free-standing (100) slab of tetragonal (P42/nmc) HfO2 with 8 cation layers, indexed on a 3.6 × 3.6 × 5.2 Å cell, 2×1 cell, bare
functional: r²SCAN+rVV10
remark: not checked against measurements; it may have no barrier to the lower form; only metastable; the k-mesh can miss a band edge
surface ionization potential on the side where the vacuum level lies higher: 6.76 eV
ionisation energy I measured to the lower of the slab's two vacuum levels: 5.16 eV
electron affinity (EA) at the higher-vacuum-level face: 3.92 eV
EEA on the low-vacuum-level side of the slab: 2.32 eV
theoretical Eg (counting any surface states): 2.8 eV

substrate-free (01-11) slab of 6 cation planes cut from hexagonal La2O3 (space group P-3m1), indexed on a 3.9 × 3.9 × 6.1 Å cell, 2×1 cell, with 1 × (3 O replaced by 2 N) on each face per 55 Å² cell
functional: r²SCAN+rVV10
remark: not checked against measurements; the k-mesh can miss a band edge
ionization energy averaged over both surfaces: 3.47 eV
χ (mean of both faces): 1.47 eV
theoretical Eg (counting any surface states): 2.0 eV